[GGA-PBE] GeO6TaY [P312, trigonal]: total magnetic moment per atom = 0.00 Bohr magnetons per atom